Compound  Symmetry  System  Theory  Remark  Result
ordered In0.6Ga0.4N  R3m, #160  -  r2SCAN meta-GGA  without LO-TO splitting  highest optical phonon frequency at Γ 694 cm⁻¹
CaLaZnIn  F-43m, #216  -  MACE-MPA-0 (machine-learned potential)  -  formation energy per atom -0.42 eV per atom
Hf2TiPt9  P-3m1  -1.5% biaxial strain in the (0001) plane  r²SCAN+rVV10  -  volume 15.3 A^3/atom
BaCd3Sn2O8  Pm, #6  -  DFT (PBEsol)  -  B_0 131 GPa
Li2GeSe3  Imm2, #44  +2% (001) biaxial strain  r2SCAN meta-GGA  without LO-TO splitting  highest optical phonon frequency at Γ 354 cm⁻¹
YAlO3  Pnma, #62  -1.6% (001) biaxial strain  DFT (PBEsol)  -  energy relative to the unstrained structure 5.993 meV per atom; average in-plane normal stress (+ tensile, − compressive) -6.047 GPa
MgHg3S2Te2  R3m, #160  -2% (0001) biaxial strain  DFT (PBEsol)  -  volume 28.7 A^3/atom
Ag2CdSiS2Se2  Fmm2, #42  -  HSE06 hybrid DFT  -  formation energy per atom -0.51 eV per atom
CdHgZn2Se4  P3m1, #156  P = 2 GPa  r2SCAN meta-GGA  -  volume 25.0 A^3/atom
wurtzite-stannite Ag2ZnSiS4  -  -  PET-OMat-S (machine-learned potential)  -  formation energy per atom -0.50 eV per atom
Sc3CoAl3Sn2  P-62m  -  DFT (PBEsol)  -  B_0 92 GPa
CsRbOsO2F4  Cm, #8  -3% (001) biaxial strain  SevenNet-l3i5 (machine-learned potential)  -  volume 18.5 A^3/atom
ordered Sn0.4Si0.4Ge0.2  Cm, #8  -  r2SCAN meta-GGA  -  maximum zone-centre phonon frequency ω_max of the modelled cell 444.7 cm⁻¹; mixing enthalpy with respect to C2/m Sn2Si3 and C2/m Sn2Ge3 4.162 meV per atom
PdSn  P6_3/mmc, #194  -  rVV10  -  lowest zone-centre optic mode frequency (negative when imaginary) 93.21 cm⁻¹
Ta5Ni  C2/m, #12  -  PET-OMat-S (machine-learned potential)  -  G_VRH 56.54 GPa; Hill Young's modulus E_H 154.8 GPa; Voigt-Reuss-Hill Poisson ratio ν_VRH 0.369; polycrystalline longitudinal sound velocity 4.183 km/s; v_t (polycrystal) 1.905 km/s; θ_D^el 248.1 K
NiAg5  Cmmm, #65  -  r2SCAN meta-GGA  -  lowest zone-centre optic mode frequency (negative when imaginary) 93.36 cm⁻¹
Si2CGe  P6_3mc, #186  -0.75% (0001) biaxial strain  HSE06 hybrid DFT  -  N(E) within ~0.2 eV of E_F 0.128 states/eV per atom
SrMgZn2Ge2  P-3m1  -  PET-MAD-S 1.6 (machine-learned potential)  -  G_VRH 28.59 GPa; Hill Young's modulus E_H 72.32 GPa; elastic tensor component C11 130.3 GPa; elastic tensor component C12 34.70 GPa; elastic tensor component C13 29.75 GPa; elastic tensor component C33 54.61 GPa
MgPd5  P-62m, #189  cell parameters taken from RuPd5  r2SCAN meta-GGA  -  lowest zone-centre optic mode frequency (negative when imaginary) 98.88 cm⁻¹
Ge3S3SeTe2  P31m, #157  -  r²SCAN+D3(BJ)  -  formation energy per atom -0.10 eV per atom
Ti3Mo2Zn  P4/mmm  -  DFT (PBEsol)  -  lowest zone-centre optic mode frequency (negative when imaginary) 79.58 cm⁻¹; ab-plane electron-phonon resistivity at 300 K 28.56 micro-ohm cm; ρ_ph(300 K) along c 51.27 micro-ohm cm; electron-phonon interaction constant lambda 0.904; electronic MFP λ_e (T = 300 K) 2.490 nm
CaMgLuWO6  Cm, #8  cell parameters taken from CaMgScWO6  DFT-LDA  -  N(E) within ~0.2 eV of E_F 0.485 states/eV per atom
Y2ZnIn  Amm2  -  DFT-LDA  -  N(E) within ~0.2 eV of E_F 1.076 states/eV per atom; Fermi-surface average of v_F 2.636 10⁵ m/s
InGaAlVAs4  Pm, #6  +2.4% [100] uniaxial strain, lateral dimensions fixed  DFT-LDA  -  magnetization M 0.25 Bohr magnetons per atom
ordered In0.5Al0.5Sb  P-4m2, #115  +2% biaxial strain parallel to (001), zero out-of-plane strain  mBEEF  -  energy relative to the unstrained structure 7.849 meV per atom; average in-plane normal stress (+ tensile, − compressive) 1.928 GPa
CuPtAl2  Pmmm, #47  -  optB88-vdW  -  formation energy per atom -0.59 eV per atom
BiScO3  R3c  -  MACE-MPA-0 (machine-learned potential)  -  formation energy per atom -2.53 eV per atom
Be2Mg2Se3Te  R3m, #160  ε_[1-100] = -1%, uniaxial  HSE06 hybrid DFT  -  calculated minimum direct band gap 1.946 eV
Ba3P2O2Te6  P-3m1  -  r2SCAN meta-GGA  -  crystal density 4.632 g/cm³; average nearest-neighbour interatomic distance 2.264 Å; a-axis lattice constant 7.982 Å; cell length c 8.261 Å; average distance from the Te site to its first coordination shell 2.461 Å
9R perovskite BaSiO3  -  -  AM05  -  volume 11.8 A^3/atom
CoSi2  Cmce  -  r2SCAN meta-GGA  -  N(E) within ~0.4 eV of E_F 0.275 states/eV per atom
TaMo2  Cmcm, #63  -  HSE06 hybrid DFT  -  lowest zone-centre optic mode frequency (negative when imaginary) 121.1 cm⁻¹